{"compound": "C20H10N4O4", "space_group": "Cmce, no. 64", "method": "r²SCAN+rVV10", "electrons per atom (filled shells, N 2p)": 3.5, "band centre from the valence band top (filled shells, N 2p) [eV]": -4.60}
{"compound": "ScMgPd2Ga2", "space_group": "P-3m1, no. 164", "method": "r2SCAN meta-GGA", "electrons per atom (filled shells, Sc 3d)": 1.8, "band centre from the Fermi level (filled shells, Sc 3d) [eV]": -2.07, "electrons per atom (filled shells, Pd 4d)": 9.3, "band centre from the Fermi level (filled shells, Pd 4d) [eV]": -3.53, "electrons per atom (filled shells, Ga 4s)": 1.3, "band centre from the Fermi level (filled shells, Ga 4s) [eV]": -6.66}
{"compound": "Sr4MgGa", "space_group": "C2/c", "method": "r2SCAN meta-GGA", "electrons per atom (filled shells, Ga 4s)": 1.7, "band centre from the Fermi level (filled shells, Ga 4s) [eV]": -5.43, "electrons per atom (filled shells, Ga 4p)": 3.3, "band centre from the Fermi level (filled shells, Ga 4p) [eV]": -0.85}
{"compound": "K2Sn2S3", "space_group": "I213", "method": "r²SCAN+rVV10", "electrons per atom (filled shells, K 3p)": 6.0, "band centre from the valence band top (filled shells, K 3p) [eV]": -13.62, "electrons per atom (filled shells, Sn 5s)": 1.7, "band centre from the valence band top (filled shells, Sn 5s) [eV]": -5.94, "electrons per atom (filled shells, Sn 5p)": 1.9, "electrons per atom (filled shells, S 3p)": 4.9}
{"compound": "C16H10Se4", "space_group": "P2_1/c, no. 14", "method": "r²SCAN+rVV10", "electrons per atom (filled shells, C 2p)": 3.0, "electrons per atom (filled shells, H 1s)": 0.7, "band centre from the valence band top (filled shells, H 1s) [eV]": -6.91, "electrons per atom (filled shells, Se 4p)": 4.0, "band centre from the valence band top (filled shells, Se 4p) [eV]": -3.91}
{"compound": "NbAuGaAl", "space_group": "Pmmm", "method": "r2SCAN meta-GGA", "electrons per atom (filled shells, Nb 4d)": 4.7, "band centre from the Fermi level (filled shells, Nb 4d) [eV]": -2.44, "electrons per atom (filled shells, Au 5d)": 9.5, "band centre from the Fermi level (filled shells, Au 5d) [eV]": -5.66, "electrons per atom (filled shells, Ga 4s)": 1.1, "band centre from the Fermi level (filled shells, Ga 4s) [eV]": -7.39}
{"compound": "VF5", "space_group": "Pnma, no. 62", "method": "r²SCAN+rVV10", "electrons per atom (filled shells, V 3d)": 2.6, "band centre from the valence band top (filled shells, V 3d) [eV]": -3.43, "electrons per atom (filled shells, F 2p)": 5.4, "band centre from the valence band top (filled shells, F 2p) [eV]": -1.86}
{"compound": "Sr2AgIn3Sn4", "space_group": "P-4m2", "method": "r2SCAN meta-GGA", "electrons per atom (filled shells, Sn 5s)": 1.4, "band centre from the Fermi level (filled shells, Sn 5s) [eV]": -7.43, "electrons per atom (filled shells, Sn 5p)": 3.0, "band centre from the Fermi level (filled shells, Sn 5p) [eV]": -2.90}
{"compound": "CrRh5Cu2", "space_group": "I4/mmm", "method": "r2SCAN meta-GGA", "electrons per atom (filled shells, Cr 3d)": 4.9, "band centre from the Fermi level (filled shells, Cr 3d) [eV]": -2.34, "electrons per atom (filled shells, Rh 4d)": 8.3, "band centre from the Fermi level (filled shells, Rh 4d) [eV]": -2.88, "electrons per atom (filled shells, Cu 3d)": 9.7, "band centre from the Fermi level (filled shells, Cu 3d) [eV]": -2.71}
{"compound": "Ir4Ge5", "space_group": "P-4c2, no. 116", "method": "r2SCAN meta-GGA", "electrons per atom (filled shells, Ir 5d)": 8.1, "band centre from the valence band top (filled shells, Ir 5d) [eV]": -3.59, "electrons per atom (filled shells, Ge 4s)": 1.4, "band centre from the valence band top (filled shells, Ge 4s) [eV]": -9.42, "electrons per atom (filled shells, Ge 4p)": 2.6, "band centre from the valence band top (filled shells, Ge 4p) [eV]": -4.39}
{"compound": "Cu2ZnSnTe2Se2", "space_group": "C2, no. 5", "method": "r²SCAN+rVV10", "electrons per atom (filled shells, Sn 5p)": 2.1, "electrons per atom (filled shells, Te 5s)": 1.8, "band centre from the valence band top (filled shells, Te 5s) [eV]": -11.86, "electrons per atom (filled shells, Te 5p)": 4.6, "band centre from the valence band top (filled shells, Te 5p) [eV]": -3.31, "electrons per atom (filled shells, Se 4p)": 4.8}
{"compound": "Nb14MoSn", "space_group": "P4/mmm, no. 123", "method": "r2SCAN meta-GGA", "electrons per atom (filled shells, Sn 5p)": 2.8, "band centre from the Fermi level (filled shells, Sn 5p) [eV]": -3.41}
{"compound": "Ag2BiCl5", "space_group": "C2/c, no. 15", "method": "r²SCAN+rVV10", "electrons per atom (filled shells, Ag 4d)": 9.9, "band centre from the valence band top (filled shells, Ag 4d) [eV]": -1.83, "electrons per atom (filled shells, Bi 6s)": 2.0, "band centre from the valence band top (filled shells, Bi 6s) [eV]": -9.88, "electrons per atom (filled shells, Bi 6p)": 1.8, "electrons per atom (filled shells, Cl 3p)": 5.5}
{"compound": "Cs2LiGa3F12", "space_group": "R-3m, no. 166", "method": "r2SCAN meta-GGA", "electrons per atom (filled shells, Cs 5p)": 5.9, "band centre from the valence band top (filled shells, Cs 5p) [eV]": -4.32, "electrons per atom (filled shells, Ga 4s)": 0.4, "band centre from the valence band top (filled shells, Ga 4s) [eV]": -5.15, "electrons per atom (filled shells, Ga 4p)": 0.6, "band centre from the valence band top (filled shells, Ga 4p) [eV]": -3.21}
{"compound": "LaPtGe", "space_group": "P-6m2, no. 187", "method": "r2SCAN meta-GGA", "electrons per atom (filled shells, La 5d)": 2.0, "band centre from the Fermi level (filled shells, La 5d) [eV]": -2.63, "electrons per atom (filled shells, La 4f)": 0.2, "band centre from the Fermi level (filled shells, La 4f) [eV]": -1.72, "electrons per atom (filled shells, Pt 5d)": 9.0, "band centre from the Fermi level (filled shells, Pt 5d) [eV]": -3.43}
{"compound": "RaMnF4", "space_group": "Cmc21", "method": "r²SCAN+U", "electrons per atom (filled shells, Mn 3d)": 5.2, "band centre from the valence band top (filled shells, Mn 3d) [eV]": -1.72, "electrons per atom (filled shells, F 2p)": 5.8, "band centre from the valence band top (filled shells, F 2p) [eV]": -3.96}
{"compound": "C12H9BBr6MoN4O2", "space_group": "P-1", "method": "r²SCAN+rVV10", "electrons per atom (filled shells, Br 4p)": 4.9, "band centre from the valence band top (filled shells, Br 4p) [eV]": -3.34}
{"compound": "Sr2Au7In2", "space_group": "C2/m, no. 12", "method": "r2SCAN meta-GGA", "electrons per atom (filled shells, Au 5d)": 9.7, "band centre from the Fermi level (filled shells, Au 5d) [eV]": -4.58, "electrons per atom (filled shells, In 5s)": 1.5, "band centre from the Fermi level (filled shells, In 5s) [eV]": -5.64, "electrons per atom (filled shells, In 5p)": 2.4, "band centre from the Fermi level (filled shells, In 5p) [eV]": -3.22}
{"compound": "CaLa2As3", "space_group": "P-3m1, no. 164", "method": "r²SCAN+rVV10", "electrons per atom (filled shells, La 5d)": 2.0, "electrons per atom (filled shells, La 4f)": 0.2, "band centre from the Fermi level (filled shells, La 4f) [eV]": -0.71, "electrons per atom (filled shells, As 4s)": 1.6, "band centre from the Fermi level (filled shells, As 4s) [eV]": -9.14, "electrons per atom (filled shells, As 4p)": 4.1}
{"compound": "Sc7InS5", "space_group": "Cmcm, no. 63", "method": "r2SCAN meta-GGA", "electrons per atom (filled shells, Sc 3d)": 2.0, "band centre from the Fermi level (filled shells, Sc 3d) [eV]": -2.85, "electrons per atom (filled shells, In 5s)": 1.3, "band centre from the Fermi level (filled shells, In 5s) [eV]": -5.81, "electrons per atom (filled shells, In 5p)": 2.8, "band centre from the Fermi level (filled shells, In 5p) [eV]": -1.82}
{"compound": "Ca3Mg7Ir4", "space_group": "C2/m, no. 12", "method": "r2SCAN meta-GGA", "electrons per atom (filled shells, Ir 5d)": 8.9, "band centre from the Fermi level (filled shells, Ir 5d) [eV]": -1.85}
{"compound": "CsK2TaPo4", "space_group": "I-42m, no. 121", "method": "r²SCAN+rVV10", "electrons per atom (filled shells, Cs 5p)": 6.0, "band centre from the valence band top (filled shells, Cs 5p) [eV]": -8.70, "electrons per atom (filled shells, K 3p)": 6.0, "band centre from the valence band top (filled shells, K 3p) [eV]": -14.27, "electrons per atom (filled shells, Ta 5d)": 3.7, "band centre from the valence band top (filled shells, Ta 5d) [eV]": -1.88}
{"compound": "LaAuSn", "space_group": "P63/mmc", "method": "r2SCAN meta-GGA", "electrons per atom (filled shells, Sn 5s)": 1.4, "band centre from the Fermi level (filled shells, Sn 5s) [eV]": -7.80, "electrons per atom (filled shells, Sn 5p)": 3.2, "band centre from the Fermi level (filled shells, Sn 5p) [eV]": -2.45}
{"compound": "AgAlBr4", "space_group": "P-42c, no. 112", "method": "r²SCAN+rVV10", "electrons per atom (filled shells, Ag 4d)": 9.9, "band centre from the valence band top (filled shells, Ag 4d) [eV]": -1.82, "electrons per atom (filled shells, Al 3p)": 1.6, "electrons per atom (filled shells, Br 4p)": 5.4, "band centre from the valence band top (filled shells, Br 4p) [eV]": -2.14}